At the transition-state theory on r²SCAN+rVV10 level, the reaction H* + H* → H2(g) (recombinative desorption) at two bonded surface atoms (In-H and N-H) on otherwise adsorbate-free InN(101̄0) surface (surface supercell of 1.61 nm²) (remark: this method missed its lab check on barriers) shows a log10 of the rate constant of crossing the barrier in s⁻¹ (400 °C) of -4.1, a log10 of the rate constant of crossing the barrier in s⁻¹ (550 °C) of -0.9 and a log10 of the rate constant of crossing the barrier in s⁻¹ (700 °C) of 1.3.
At the transition-state theory on RPBE//r²SCAN+rVV10 level, the reaction SiH2CH3* → SiH(CH3)* + H* (decomposition of an adsorbed fragment; the group's H moves to a surface Ge atom that is two bonds from its site, and its Si atom bonds to a surface Ge atom that is two bonds from its site) at the two atoms of one dimer (Ge-SiH2CH3 and Ge-H) on otherwise clean Ge(001)-2×1 (2.56 nm² cell) (remark: r2SCAN+rVV10 missed its lab check on barriers; may be too high, as neighbouring dimers tilt alike at a saddle) shows a log10 of the rate constant of crossing the barrier in s⁻¹ (300 °C) of 2.9, a log10 of the rate constant of crossing the barrier in s⁻¹ (400 °C) of 4.2 and a log10 of the rate constant of crossing the barrier in s⁻¹ (500 °C) of 5.3.